DFT results

Compound	Symmetry	Method	Calculated energy gap [eV]
BaAu2HfS4	I222	DFT-HSE06	2.08